{"compound": "Si3N4 on the polar faces of Al0.25Ga0.75N", "system": "N atom (bonded to 4 Ga at 1.94 to 1.96 Å; 5.9 Å into the Al0.25Ga0.75N from the interface at the N face (000-1) of Al0.25Ga0.75N) in a stack", "method": "PBEsol ΔSCF on HSE06 geometries", "remark": "atoms' shifts narrowly missed their lab check; one small model of the interface", "core-level N 1s binding-energy shift (relative to the mean line inside the Al0.25Ga0.75N) [eV]": 0.11, "initial-state part of the N 1s shift (relative to the mean line inside the Al0.25Ga0.75N) [eV]": 0.25, "final-state (screening) part of the N 1s shift (relative to the mean line inside the Al0.25Ga0.75N) [eV]": -0.14}
{"compound": "low-cristobalite SiO₂ (101) facet terminated by single silanols at 4.9/nm²", "system": "N atom (in C11H24N3Zr; bonded to H, 2 C and Zr; donating an H bond to O) of reacted ZrCp(NMe2)3 (turned into C11H24N3Zr (with H from the slab, on O)), surface coverage 0.61 nm⁻²", "method": "PBEsol ΔSCF on r²SCAN+rVV10 geometries", "remark": "not checked against measurements; other products may be lower", "core-level N 1s binding-energy shift (relative to N bonded to 2 C and Zr in gaseous ZrCp(NMe2)3) [eV]": 2.60}
{"compound": "hydroxylated monoclinic HfO₂ (1̄11) facet with 2.3 terminal OH and 2.3 μ-OH groups per nm²", "system": "N atom (in C6H18N3Zr; bonded to 2 C and Zr, and to Hf of the surface; one of 2 alike) of reacted Zr(NMe2)4 (split into C6H18N3Zr (on Hf and O) and C2H7N (with H from the slab, with no bond to the surface)), surface coverage 0.76 nm⁻²", "method": "r²SCAN ΔSCF on r²SCAN+rVV10 geometries", "remark": "not checked against measurements; other products may be lower", "core-level N 1s binding-energy shift (relative to N bonded to 2 C and Zr in gaseous Zr(NMe2)4) [eV]": 0.18, "initial-state part of the N 1s shift (relative to N bonded to 2 C and Zr in gaseous Zr(NMe2)4) [eV]": 1.23, "final-state (screening) part of the N 1s shift (relative to N bonded to 2 C and Zr in gaseous Zr(NMe2)4) [eV]": -1.05}
{"compound": "Mo(110) with one threefold-site O atom per two top-layer Mo atoms (2×1 periodicity)", "system": "N atom (bonded to 2 C and Hf, and to Mo of the surface; one of 2 alike) of intact adsorbed HfCp(NMe2)3, surface coverage 0.89 nm⁻²", "method": "PBEsol ΔSCF on r²SCAN+rVV10 geometries", "remark": "not checked against measurements; at best metastable, as a reacted form is lower", "core-level N 1s binding-energy shift (relative to N bonded to 2 C and Hf in gaseous HfCp(NMe2)3, after adding the adsorbate-free surface's work function) [eV]": 0.28}
{"compound": "clean Ru(0001) surface", "system": "N atom (in C4H12N2Si; bonded to 2 C and Si) of reacted SiH2(NMe2)2 (split into C4H13N2Si (on Ru) and H (on Ru)), surface coverage 0.99 nm⁻²", "method": "PBEsol ΔSCF on r²SCAN+rVV10 geometries", "remark": "not checked against measurements; other products may be lower", "core-level N 1s binding-energy shift (relative to N bonded to 2 C and Si in gaseous SiH2(NMe2)2, after adding the adsorbate-free surface's work function) [eV]": -0.70}
{"compound": "4H-carborundum", "system": "N–F complex (N_C–Fᵢ), 4H polytype, charge 0, on the C site with 4 Si at 1.89 Å, atom: N with 4 Si at 1.82 to 2.02 Å and 1 F at 2.21 Å, part of the defect", "method": "r²SCAN ΔSCF", "remark": "such values missed their lab check", "core-level N 1s binding-energy shift (relative to N on C's site at charge +1) [eV]": -0.98, "initial-state part of the N 1s shift (relative to N on C's site at charge +1) [eV]": -1.00, "final-state (screening) part of the N 1s shift (relative to N on C's site at charge +1) [eV]": 0.02}
{"compound": "bare β-Si3N4(0001)", "system": "N atom (in C9H24HfN3; bonded to 2 C and Hf) of the adsorbed product of the step Hf(NEtMe)4 → Hf(NEtMe)3* + NEtMe*, coverage 0.67 per nm²", "method": "HSE06 ΔSCF on r²SCAN+rVV10 geometries", "remark": "not checked against measurements; the surface is metastable, as it has a lower form; the product may have lower forms", "core-level N 1s binding-energy shift (relative to N bonded to 2 C and Hf in gaseous Hf(NEtMe)4) [eV]": 1.76}
{"compound": "Ir(111), with a quarter layer of O in fcc hollows (2×2)", "system": "N atom (bonded to 2 C and Ta; N-C 1.40 to 1.46 Å, N-Ta 2.07 Å; one of 3 alike) of intact adsorbed Ta(NMe2)5, coverage 0.98 per nm²", "method": "PBEsol ΔSCF on r²SCAN+rVV10 geometries", "remark": "not checked against measurements; at best metastable, as a reacted form is lower", "core-level N 1s binding-energy shift (relative to N bonded to 2 C and Ta in gaseous Ta(NMe2)5, 1.44, 1.45 and 2.03 Å from its heavy neighbours, after adding the adsorbate-free surface's work function) [eV]": 0.73}
{"compound": "clean W(110) surface", "system": "N atom (in C6H17N3Si; bonded to 2 C and Si) of reacted SiH(NMe2)3 (split into C6H18N3Si (on W) and H (on W)), surface coverage 0.88 nm⁻²", "method": "r²SCAN ΔSCF on r²SCAN+rVV10 geometries", "remark": "not checked against measurements; other products may be lower; the hole is probably overscreened in this small cell", "core-level N 1s binding-energy shift (relative to N bonded to 2 C and Si in gaseous SiH(NMe2)3, after adding the adsorbate-free surface's work function) [eV]": -0.29, "final-state (screening) part of the N 1s shift (relative to N bonded to 2 C and Si in gaseous SiH(NMe2)3, after adding the adsorbate-free surface's work function) [eV]": -1.87}
{"compound": "amorphous InGaZnO4 with 6.9 OH per nm²", "system": "N atom (in C8H25N4Zr; bonded to H, 2 C and Zr) of reacted Zr(NMe2)4 (turned into C8H25N4Zr (with H from the slab, on Ga and O)), coverage 0.86 per nm²", "method": "r²SCAN ΔSCF on r²SCAN+rVV10 geometries", "remark": "not checked against measurements; one small patch, and a learned potential made the glass; the surface is metastable, as it has a lower form; other products may be lower", "core-level N 1s binding-energy shift (relative to N bonded to 2 C and Zr in gaseous Zr(NMe2)4) [eV]": 2.00, "initial-state part of the N 1s shift (relative to N bonded to 2 C and Zr in gaseous Zr(NMe2)4) [eV]": 2.20, "final-state (screening) part of the N 1s shift (relative to N bonded to 2 C and Zr in gaseous Zr(NMe2)4) [eV]": -0.20}
{"compound": "Si₃N₄ on polar-face GaN", "system": "N atom (bonded to 2 Si at 1.60 to 1.62 Å with an angle of 144°; 2.8 Å from the defect's centre; 3.5 Å into the amorphous Si3N4 from the interface at the Ga face (0001) of GaN) at an N vacancy (charge -1; 5.1 Å into the amorphous Si3N4 from the interface at the Ga face (0001) of GaN) in a stack", "method": "r²SCAN ΔSCF on HSE06 geometries", "remark": "atoms' shifts narrowly missed their lab check; one small model of the interface; includes a wider rearrangement of the stack; includes this model's interface dipole", "core-level N 1s binding-energy shift (relative to the mean line inside the GaN without the defect) [eV]": -2.41}
{"compound": "bare Rh(111)", "system": "N atom (bonded to 2 H and N, and to Rh of the surface; one of 2 alike) of intact adsorbed N2H4, coverage 1.01 per nm²", "method": "PBEsol ΔSCF on r²SCAN+rVV10 geometries", "remark": "not checked against measurements", "core-level N 1s binding-energy shift (relative to N bonded to 2 H and N in gaseous N2H4, after adding the adsorbate-free surface's work function) [eV]": 0.39}
{"compound": "p(2×2) asymmetric-dimer reconstruction of clean Si(100)", "system": "N atom (bonded to 2 H and C, and to Si of the surface) of intact adsorbed aniline, surface coverage 0.85 nm⁻²", "method": "HSE06 ΔSCF on r²SCAN+rVV10 geometries", "remark": "not checked against measurements", "core-level N 1s binding-energy shift (relative to N bonded to 2 H and C in gaseous aniline) [eV]": 1.32}
{"compound": "cubic boron nitride", "system": "C–vacancy complex (C_N–Va_N), charge 0, atom: N with 4 B at 1.55 to 1.58 Å, 2.6 Å from the defect", "method": "PBEsol ΔSCF on r²SCAN geometries", "remark": "such values missed their lab check", "core-level N 1s binding-energy shift (relative to the perfect crystal) [eV]": -0.31}
{"compound": "p(2×2) asymmetric-dimer reconstruction of clean Ge(100)", "system": "N atom (in C9H24HfN3; bonded to 2 C and Hf, and to Ge of the surface; one of 2 alike) of the adsorbed product of the step Hf(NEtMe)4 → Hf(NEtMe)3* + NEtMe*, surface coverage 0.78 nm⁻²", "method": "r²SCAN ΔSCF on r²SCAN+rVV10 geometries", "remark": "not checked against measurements; the product may have lower forms", "core-level N 1s binding-energy shift (relative to N bonded to 2 C and Hf in gaseous Hf(NEtMe)4) [eV]": 0.88, "initial-state part of the N 1s shift (relative to N bonded to 2 C and Hf in gaseous Hf(NEtMe)4) [eV]": 2.78, "final-state (screening) part of the N 1s shift (relative to N bonded to 2 C and Hf in gaseous Hf(NEtMe)4) [eV]": -1.90}
{"compound": "gallium mononitride (GaN)", "system": "Ga-site Si, charge +1, atom: N with 1 Si at 1.78 Å and 3 Ga at 2.01 to 2.02 Å, 1.8 Å from the defect", "method": "r²SCAN ΔSCF", "remark": "such values missed their lab check", "core-level N 1s binding-energy shift (relative to the perfect crystal) [eV]": 0.88, "initial-state part of the N 1s shift (relative to the perfect crystal) [eV]": 0.78, "final-state (screening) part of the N 1s shift (relative to the perfect crystal) [eV]": 0.10}